| formula | space group | functional | result |
|---|---|---|---|
| CrO6VW | P4_2nm, tetragonal | r2SCAN | formation energy from the elements -2.47 eV per atom |
| IrO9Ta3 | P6_3, hexagonal | r²SCANh | calculated minimum direct band gap 2.86 eV; calculated fundamental gap including spin–orbit effects 2.53 eV; ρ_calc 9.79 g cm⁻³; formation energy with respect to competing phases 48 meV per atom |